Computed values

1. Ag2 Be1 Si1 Te4 (I4̄, #82): r2SCAN meta-GGA theoretical density 5.64 g/cm³, formation energy with respect to competing phases -1 meV atom⁻¹, cohesive energy 3.11 eV/atom
2. Ca3 P4 Pd4 (Pmmm, #47): PBEsol+DMFT at 600 K with a fixed double counting magnetic-ion contribution to the states at the poorer edge of the DMFT gap (0 if there is no gap or a wide band sets it) 0.00 %
3. Mn5Ir (Cmmm): r2SCAN+DMFT at 600 K with a fixed double counting magnetic-ion contribution to the states at the poorer edge of the DMFT gap (0 if there is no gap or a wide band sets it) 0.00 %, DMFT lasting moment m averaged over the Mn sites 3.14 μB
4. As3 Ca1 Na1 O9 (P1̄, #2): HSE06 hybrid DFT calculated E_g^dir 5.18 eV
5. Cd1 Cu2 Ge1 S3 Te1 (Cm, #8): r2SCAN meta-GGA shear modulus 27 GPa, Young's modulus E 71 GPa
6. Cd1 O3 Zn2 (Cmc2₁, #36): HSE06 hybrid DFT calculated E_g^dir 1.87 eV, theoretical density 6.10 g/cm³, formation energy with respect to competing phases 8 meV atom⁻¹
7. AgBO2 (Cc): r2SCAN meta-GGA theoretical density 4.38 g/cm³, formation energy with respect to competing phases 63 meV atom⁻¹, cohesive energy 5.31 eV/atom
8. Ga2 N1 Y6 (Fm3̄m, #225), (110) slab: DFT (PBEsol) surface energy 1.22 J m⁻²
9. Bi5 O12 V2 (C2, #5): r2SCAN+U calculated E_g^dir 1.50 eV
10. α-iodic acid (hydrogen iodate): r2SCAN meta-GGA net magnetization 0.00 μB per atom
11. Mn3Al4 (Immm): r2SCAN meta-GGA theoretical density 4.49 g/cm³, formation energy with respect to competing phases 121 meV atom⁻¹, cohesive energy 3.62 eV/atom, density of states at the Fermi level 0.53 per eV per atom
12. half-Heusler ScPdSb (F-43m), (100) surface: r2SCAN meta-GGA (remark: may be polar) surface energy 1.32 J m⁻²
13. Nb1 Ru2 (P6₃/mmc, #194): r2SCAN meta-GGA theoretical density 10.91 g/cm³, formation energy with respect to competing phases 105 meV atom⁻¹, cohesive energy 6.50 eV/atom, density of states at the Fermi level 0.86 per eV per atom
14. Co2 O3 S2 Sc2 (Imm2, #44), (010) slab: r2SCAN meta-GGA (remark: perhaps lowered by a distortion) surface energy 0.72 J m⁻²
15. dimagnesium iron hexahydride (Mg₂FeH₆) (Fm3̄m, #225): HSE06 hybrid DFT calculated band gap E_g 4.25 eV
16. Ba6ZrS8 (Fm-3m): r2SCAN+rVV10 volume per atom 32.7 Å³/atom
17. Bi2 Ni1 Zr6 (P6̄2m, #189), temperature: 300: Boltzmann equation in r2SCAN (remark: without scattering by electrons; metallic, and in good metals electrons carry most of the heat; the lattice part leaves out scattering by electrons, so may be too high) Tr(κ_L)/3 at 300 K from DFT (r2SCAN) and the Boltzmann transport equation 5.80 W/(m·K), κ_lat along the lowest-conductivity axis (T = 300 K, BTE, r²SCAN) 5.22 W/(m·K), ratio of maximum to minimum directional lattice thermal conductivity at 300 K from the Boltzmann transport equation with the r2SCAN functional 1.33
18. Pt1 Si1 Ta1 (Pnma, #62): the RPA on formation and cohesion (on r2SCAN's orbitals) atomisation energy per atom within the random phase approximation (RPA) 6.74 eV/atom, random-phase-approximation (RPA) formation energy -0.706 eV/atom
19. Ni1 Ru6 Ta5 (Immm, #71), (100) slab, non-spin-polarized: r2SCAN meta-GGA surface energy 2.60 J m⁻²
20. Al4 Fe1 Gd1 (P2₁/m, #11): r2SCAN meta-GGA formation energy -0.33 eV/atom
21. As2 Ca4 S1 (I4̄2d, #122), (112) slab: r2SCAN meta-GGA (remark: may be polar) surface energy 0.75 J m⁻²
22. C5 Mo1 Ti4 (R3̄m, #166): r2SCAN meta-GGA bulk elastic modulus 282 GPa
23. Mn1 N2 Sr1 (Pbca, #61): r2SCAN meta-GGA shear modulus 40 GPa, Young's modulus E 107 GPa
24. LiLaNi (Cmcm), (010) surface, no spin: r2SCAN meta-GGA surface energy 0.49 J m⁻²